Computed values

We ran r²SCAN+rVV10 on trigonal Mg₂SiO₃(OH)₂ (space group P31m, no. 157) and found that its ΔH_f is -2.52 eV per atom. We ran r²SCAN+rVV10 on CuCoIn2Se5 (space group Cmcm) and found that its ΔH_f is -0.36 eV per atom. We ran r2SCAN on orthorhombic W₂MoN₅ (tungsten molybdenum nitride) (space group Cmcm, no. 63) and found that its ΔH_f is -0.33 eV per atom. We ran r2SCAN on MnSnO3 (space group R3c) and found that its ΔH_f is -1.86 eV per atom.